## wurtzite aluminum nitride, vacant N site (Va_{N}), charge -2, spin 1/2, about Cs symmetry, nucleus: Al with 4 N at 1.86 to 1.90 Å, 5.24 Å from the atom with the most spin, mean of 2 alike
DD-PBE0 on HSE06 geometries results
remark: the isotropic part lacks core polarization
²⁷Al Fermi contact coupling A_iso: 28.9 MHz
²⁷Al anisotropic hyperfine constant b (A∥ = a + 2b): 1.71 MHz